First-principles data

Mn3Ni (P63/mmc) by DFT-r2SCAN => imaginary dielectric function ε_2 (interband only) at 3 eV 18, imaginary dielectric function ε_2 (interband only) at 5 eV 7.7
Sc8Ag2Zn (C2/m) by DFT-r2SCAN => imaginary dielectric function ε_2 (interband only) at 0.5 eV 63, imaginary dielectric function ε_2 (interband only) at 0.75 eV 46, imaginary dielectric function ε_2 (interband only) at 1 eV 40, imaginary dielectric function ε_2 (interband only) at 1.25 eV 30, imaginary dielectric function ε_2 (interband only) at 1.5 eV 23, imaginary dielectric function ε_2 (interband only) at 2 eV 15
Y6CSe3S2 (C2/m) by DFT-r2SCAN => imaginary dielectric function ε_2 (interband only) at 0.5 eV 40, imaginary dielectric function ε_2 (interband only) at 0.75 eV 15, imaginary dielectric function ε_2 (interband only) at 1 eV 11, imaginary dielectric function ε_2 (interband only) at 1.25 eV 8.0, imaginary dielectric function ε_2 (interband only) at 1.5 eV 9.9, imaginary dielectric function ε_2 (interband only) at 2 eV 3.6
LaMg6Cu6 (Immm) by DFT-r2SCAN => imaginary dielectric function ε_2 (interband only) at 0.5 eV 177, imaginary dielectric function ε_2 (interband only) at 0.75 eV 81, imaginary dielectric function ε_2 (interband only) at 1 eV 45, imaginary dielectric function ε_2 (interband only) at 1.25 eV 26, imaginary dielectric function ε_2 (interband only) at 1.5 eV 16, imaginary dielectric function ε_2 (interband only) at 2 eV 11
CaAgAs (P-62m) by DFT-r2SCAN => imaginary dielectric function ε_2 (interband only) at 3 eV 19, imaginary dielectric function ε_2 (interband only) at 5 eV 6.7
Ni3Rh4Si (I4/mmm) by DFT-r2SCAN => imaginary dielectric function ε_2 (interband only) at 0.5 eV 93, imaginary dielectric function ε_2 (interband only) at 0.75 eV 80, imaginary dielectric function ε_2 (interband only) at 1 eV 73, imaginary dielectric function ε_2 (interband only) at 1.25 eV 53, imaginary dielectric function ε_2 (interband only) at 1.5 eV 34, imaginary dielectric function ε_2 (interband only) at 2 eV 26
NbRhIrCu (F-43m) by DFT-r2SCAN => imaginary dielectric function ε_2 (interband only) at 3 eV 25, imaginary dielectric function ε_2 (interband only) at 5 eV 10
Sc2MgCoC (P4/mmm) by DFT-r2SCAN => imaginary dielectric function ε_2 (interband only) at 3 eV 10, imaginary dielectric function ε_2 (interband only) at 5 eV 6.4